DFT results

compound	symmetry	case	functional	remark	result
the reaction TaH* + H* → Ta* + H2* on Si-terminated TaSi2(10-12)	-	-	harmonic transition-state theory on RPBE//rev-vdW-DF2	-	log10 of the backward rate constant in s⁻¹ (300 °C, per site at unit coverages) 5.7
gaseous HfCp(OMe)3	-	-	PBE0-D3(BJ)	-	shortest Hf-C distance (centre to ligand) 2.511 Å; longest Hf-C distance (centre to ligand) 2.522 Å; Hf-O distance (centre to ligand) 1.926 Å; intrinsic atomic orbital charge on the central Hf 1.50 e; Bader charge on the central Hf 2.56 e
*AlF3 → *AlF2 + *F over Ru(0001)	-	-	harmonic transition-state theory on rev-vdW-DF2	this method missed its lab check on barriers	log10 of the forward rate constant in s⁻¹ (200 °C) 3.0; log10 of the forward rate constant in s⁻¹ (300 °C) 4.8; log10 of the forward rate constant in s⁻¹ (400 °C) 6.1; log10 of the backward rate constant in s⁻¹ (300 °C, per site at unit coverages) 11.6; log10 of the reaction probability per collision from the gas (300 °C) 0.0
bixbyite In2O3	Ia-3	C on O's site, charge +4	r²SCAN	metastable, as the same atoms form a lower defect	Bader charge of O (mean over 2 atoms 3.0 Å from the defect's centre) -1.27 e; Bader charge of O (mean over 2 atoms 3.2 Å from the defect's centre) -1.26 e; Bader charge of O (one atom 3.4 Å from the defect's centre) -1.26 e; Bader charge of In (one atom 3.5 Å from the defect's centre) 1.86 e; Bader charge of In (mean over 3 atoms 3.6 Å from the defect's centre) 1.91 e
HfO2:Ti (Pca2₁, Ti on 6.25% of cation sites)	-	(111) layer strained biaxially by +1%, random alloy modelled by a single Hf30Ti2O64 SQS, no domain walls, long axis as 1 and polarization direction as 3, fluorite taken as the nonpolar reference	r2SCAN+rVV10	not checked against measurements	piezoelectric constant d33,f of a clamped film (along its normal) -1.44 pm/V
shorted capacitor of monoclinic (P21/c) ZrO2 (001) between Ti-ended TiN(111) electrodes	-	8 cation planes thick, clamped to the polar phase's lattice, twofold axis a along the polar phase's long axis, rock-salt TiN strained to fit the film, abrupt single-domain model, planes counted from an interface, mean of both sides	r2SCAN+rVV10	not checked against measurements	density of states at the Fermi level in cation plane 1 0.23 per eV per cation; density of states at the Fermi level in cation plane 2 0.023 per eV per cation; density of states at the Fermi level in cation plane 3 0.0020 per eV per cation; density of states at the Fermi level in cation plane 4 0.00015 per eV per cation
hydroxylated α-cristobalite SiO2(101) (4.9 OH/nm², single silanols)	-	etch step (*O)3Si(SH) + HCl(g) → (*O)2SiCl(SH) + *OH (HCl breaking the Si-O back bond), simulation box with 1.63 nm² in-plane area	transition-state theory on HSE06-D3(BJ)//r2SCAN+rVV10 with a ωB97M-V cluster correction	r2SCAN+rVV10 missed its lab check on barriers	log10 of the rate of crossing the barrier in s⁻¹ (from the gas at 1 Torr, per free site, 25 °C) -23.3; log10 of the rate of crossing the barrier in s⁻¹ (from the gas at 1 Torr, per free site, 250 °C) -12.3; log10 of the rate of crossing the barrier in s⁻¹ (from the gas at 1 Torr, per free site, 600 °C) -6.3; log10 of the rate constant of crossing the barrier in s⁻¹ (from the adsorbed state, 25 °C) -19.7; log10 of the rate constant of crossing the barrier in s⁻¹ (from the adsorbed state, 250 °C) -5.8; log10 of the rate constant of crossing the barrier in s⁻¹ (from the adsorbed state, 600 °C) 1.5
wurtzite-type AlN doped with hafnium on 8.33% of the cation sites and carbon on 8.33% of the anion sites	-	zero pressure, one Al44Hf4C4N44 SQS	LDA	the same calculation in r2SCAN+rVV10 missed its lab check	optical permittivity perpendicular to c 5.00; optical permittivity along c 5.41
hexagonal LaRu3B2	P6/mmm	r2SCAN-optimized geometry	r2SCAN + Boltzmann transport with a constant mean free path	this method missed its lab check; the bands' parts of the mean Hall coefficient nearly cancel, so unequal scattering could change even its sign	apparent carrier density from the size of the mean Hall coefficient at 295 K 8.14 ×10²² cm⁻³; Hall mobility at 295 K per nm of mean free path 0.722 cm²/(V s)
Ruddlesden-Popper-type Sr4Ti3O10	-	(001) film clamped to the lattice of SrVO3, space group Cmce, the ideal Ruddlesden-Popper cell's axes a ≤ b	r2SCAN+rVV10	not checked against measurements	lattice constant a 3.818 Å; lattice constant b 3.818 Å; lattice constant c 28.499 Å; volume per formula unit 207.75 Å³; mean bond angle at the anions that join octahedra 173.2 degrees
monoclinic hafnium(IV) oxide	-	carbon-indium pair (C_O–In_Hf), charge state 0, 3-fold coordinated O site, C1 symmetry	PBEsol at r2SCAN's lattice	-	bond length C-O (at the defect) 1.424 Å
a-InZnO (In:Zn = 1:5)	-	Zn atom (neighbours O at 2.01, 2.02, 2.04, 2.10 and 2.21 Å; nearest metal Zn at 2.89 Å; 2.58 Å from the defect) at interstitial H (charge 0; as H on metal; nearest metals Zn at 1.7 Å, Zn at 2.2 Å, Zn at 2.6 Å, In at 2.6 Å and Zn at 2.6 Å)	HSE06 on r2SCAN geometries	a learned potential made the glass; the isotropic part lacks core polarization; this form is never the stable one in HSE06	isotropic ⁶⁷Zn hyperfine coupling -7.0 MHz; principal ⁶⁷Zn hyperfine value (smallest in size) -6.7 MHz; principal ⁶⁷Zn hyperfine value (middle in size) -7.1 MHz; principal ⁶⁷Zn hyperfine value (largest in size) -7.2 MHz
polar orthorhombic (Pca21) ZrO2 with Ba on 3.12% of the cation sites and compensating vacancies on 1.56% of the O sites	-	film constrained in plane to the (111) net of the polar phase, biaxially strained by +2%, own lowest-energy orientation, alloy modeled by one Zr31BaO63 SQS	r2SCAN+rVV10	-	effective coordination number of Ba 7.0; mean bond length of Ba 2.614 Å; effective coordination number of Zr 6.5; mean bond length of Zr 2.150 Å; effective coordination number of O 3.3; mean bond length of O 2.151 Å
sinoite (disilicon dinitride oxide)	-	hydrogen at an interstitial site (H_i), charge -1, atom: N with 3 Si at 1.69 to 1.98 Å, 3.5 Å from the defect	PBEsol ΔSCF on r2SCAN geometries	such values missed their lab check	core-level N 1s binding-energy shift (relative to the perfect crystal) -1.59 eV
CF on a β-Si3N4(0001) substrate with NH2 and NH areal densities of 6.0 and 6.0 nm⁻², respectively	-	adsorbed as the whole molecule, 0.67 per square nanometre	rev-vdW-DF2//r2SCAN+rVV10	not checked against measurements; at best metastable, as a reacted form is lower in r2SCAN+rVV10	adsorption energy (negative if bound) -1.22 eV
reaction Co(acac)3(g) + 2 SiCl4(g) + 5/2 H2(g) → CoSi2(s) + 2 CH2CO(g) + 7/2 C2H4(g) + 4 CO(g) + 8 HCl(g)	-	acac: acetylacetonate	ωB97M-V with measured sublimation enthalpies and rev-vdW-DF2's formation energy of the solid	this method missed its lab check	reaction enthalpy at 298 K 12.93 eV
Zr(SiH3)Cl3⁻(g) → ZrCl3(g) + SiH3⁻(g)	-	-	ωB97M-V//ωB97X-D3(BJ)	not checked against measurements	dissociation energy at 0 K 2.78 eV
gaseous Ti(vinyl)Cl3	-	name: trichloro(vinyl)titanium	ωB97M-V//ωB97X-D3(BJ)	-	Ti 3d share of the extra electron's orbital in the relaxed anion 76 %; Cl 3p share of the extra electron's orbital in the relaxed anion 12 %; C 2p share of the extra electron's orbital in the relaxed anion 6 %; share of the extra electron's orbital in the relaxed anion that lies outside the free atoms' occupied shells 7 %; root-mean-square radius of the extra electron's orbital in the relaxed anion 1.4 Å
homogeneous gas-phase protolytic reaction between TiF4 and N2H4 producing Ti(NH2NH)F3 and HF	-	-	PW6B95-D3(BJ)//ωB97X-D3(BJ)	the same calculation in ωB97M-V missed its lab check on transition metals' reaction enthalpies	reaction enthalpy at 298 K 42.1 kJ/mol
the gas-phase dissociative ionization e⁻ + SiH(OEt) → SiH⁺ + OEt + 2 e⁻	-	-	PBE0-D3(BJ)//ωB97X-D3(BJ)	not checked against measurements; a structure keeps a stray imaginary mode	thermochemical threshold energy at 0 K 12.48 eV
trigonal yttrium oxide fluoride	-	phosphorus at an interstitial site (P_i), under the most favourable growth conditions for the dopant, Δμ_P = 0 eV relative to the elemental phase	r2SCAN with HSE06 band edges	a lower state may be missing; not checked against measurements	formation energy with Fermi level at valence band top (charge +2) -1.21 eV; formation energy with Fermi level at valence band top (charge +1) 2.02 eV; formation energy with Fermi level at valence band top (charge 0) 6.65 eV; formation energy with Fermi level at valence band top (charge -1) 9.93 eV; formation energy with Fermi level at valence band top (charge -2) 15.02 eV; formation energy with Fermi level at valence band top (charge -3) 19.24 eV
the reaction Mo((CH3)3CN)2(N(CH3)2)2(g) + 8 SiHCl3(g) → MoSi2(s) + 6 SiCl4(g) + 2 CH3C(CH2)CH3(g) + 2 CH3NCH2(g) + 6 H2(g) + N2(g)	-	-	r2SCAN+rVV10//rev-vdW-DF2	this method missed its lab check, putting depositions too far uphill	electronic reaction energy 2.89 eV; reaction free energy with each gas at 1 bar (200 °C) -2.63 eV; reaction free energy with each gas at 1 bar (300 °C) -3.59 eV; reaction free energy with each gas at 1 bar (400 °C) -4.56 eV
the reaction CCHCH(O)CHC* → CCHCHCHC* + O* on Ir(111)	-	-	optB88-vdW//rev-vdW-DF2	not checked against measurements	reaction energy (each species adsorbed separately) -0.77 eV
one excess Bi atom in organosilicate low-k dielectric (SiCOH) with 1/4 of bridges as CH2	-	net charge +3, Fermi energy at midgap, cell average over ground-state sites	r2SCAN+rVV10 on r2SCAN geometries	not checked against measurements; the glass is a bond-switching model	solution energy (against bulk Bi) 8.51 eV; solution energy (against a free Bi atom) 5.96 eV
amorphous Al2O3 layer between (110)-oriented molybdenum electrodes with an additional 6.2 oxygen atoms per square nanometre	-	Mo vacancy (0.3 Å outside the electrode's outer plane; nearest its centre are O at 2.5 Å, O at 2.5 Å and O at 2.6 Å) in a stack	PBEsol on r2SCAN geometries	atoms' shifts narrowly missed their lab check; one small model of the interface; the stack has a lower, rebuilt form	initial-state Mo 3d binding-energy shift caused by the defect (mean over 2 atoms 2.9 Å from the defect's centre) -0.09 eV; initial-state Mo 3d binding-energy shift caused by the defect (one atom 3.0 Å from the defect's centre) -0.09 eV; initial-state Al 2p binding-energy shift caused by the defect (one atom 3.2 Å from the defect's centre) -0.39 eV; initial-state Mo 3d binding-energy shift caused by the defect (mean over 3 atoms 3.3 Å from the defect's centre, the lower in value of 2 sorts there) -0.10 eV; initial-state Mo 3d binding-energy shift caused by the defect (one atom 3.3 Å from the defect's centre, the higher in value of 2 sorts there) -0.01 eV; initial-state O 1s binding-energy shift caused by the defect (one atom 3.5 Å from the defect's centre) -0.14 eV
reaction Ni(tmeda)* → Ni(CH3N(CH3)CH2CHN(CH3)CH3)* + H* on Ni-terminated δ-Ni2Si(100) (axes b < a < c)	-	tmeda: tetramethylethylenediamine	harmonic transition-state theory on r2SCAN+rVV10//rev-vdW-DF2	the same calculation in rev-vdW-DF2 missed its lab check on barriers; the barrier may be too low, as DFT didn't follow the whole path	log10 of the forward rate constant in s⁻¹ (200 °C) 2.8; log10 of the forward rate constant in s⁻¹ (300 °C) 4.6; log10 of the forward rate constant in s⁻¹ (400 °C) 5.9; log10 of the backward rate constant in s⁻¹ (300 °C, per site at unit coverages) 5.7
am-Al2O3 with a surface F concentration of 7.2 at./nm²	-	surface Al atom (bonded to F and 3 O; 1.6 Å below the adsorbate-free surface's top heavy atom) beside intact adsorbed EtSH, surface coverage 0.90 nm⁻²	PBEsol ΔSCF on r2SCAN+rVV10 geometries	its lab check passed, but had no case like this; one small patch, and a learned potential made the glass; the surface is metastable, as it has a lower form; its calibration, in a metal, may not carry over; a bond of the surface opens	core-level Al 2p3/2 binding energy (from the vacuum level of the adsorbate-free surface, calibrated to one measured line) 80.83 eV
3C-carborundum	-	carbon-site bromine (Br_C), q = +3	HSE	from a small supercell, whose images affect the defect strongly	on-site force constant of Br (in any direction) 15.2 eV/Å²
the gas-phase dissociative electron attachment e⁻ + BCl2(StBu) → BCl2⁻ + StBu	-	-	ωB97M-V//ωB97X-D3(BJ)	not checked against measurements	thermochemical threshold energy at 0 K 3.04 eV
amorphous Ga-Zn oxide (Ga:Zn = 5:1)	-	Zn atom (neighbours O at 1.86, 1.89 and 1.91 Å; nearest metal Zn at 2.89 Å; 1.98 Å from the defect) at an O vacancy (charge +1; the missing O was bonded to 2 Ga and 2 Zn; nearest metals Ga at 1.8 Å, Zn at 2.0 Å, Zn at 2.2 Å, Ga at 2.3 Å and Ga at 3.2 Å)	LAK on r2SCAN geometries	a learned potential made the glass; this form is never the stable one in HSE06	net s spin on the atom (in its PAW sphere) 0.002 electrons; net p spin on the atom (in its PAW sphere) 0.017 electrons; net d spin on the atom (in its PAW sphere) 0.017 electrons
yttrium- and gadolinium-doped Pca2_1 HfO2 with the two dopants on 3.12% and 3.12% of the cation sites respectively and 1.56% of the O sites vacant for charge compensation	-	σ = 0, one Hf30YGdO63 SQS supercell, coherent polarization reversal with polar/spacer layer exchange	GGA-PBEsol	not checked against measurements	energy of the reversed state relative to the start, with the dopants left in place 16.7 meV per formula unit; spontaneous polarization (half the charge switched along c) 49.0 μC/cm²
gaseous ReO	-	name: rhenium monoxide	ωB97M-V//ωB97X-D3(BJ)	a ground state's spin is unsure; lacks the spin-orbit correction	ground-state spin multiplicity 4